PBEsol on HSE06 geometries gives Ir on In's site in bixbyite In2O3 (Ia-3) (charge +3, spin 3/2, on the In site with 6 O at a mean 2.18 Å, about S6 symmetry, nucleus: In with 6 O at 2.12 to 2.29 Å, 6.11 Å from the atom with the most spin, mean of 6 alike) a quadrupole coupling eQVzz/h of ¹¹⁵In of 176 MHz and a net spin on the atom (in its Voronoi cell) of 0.001 electrons.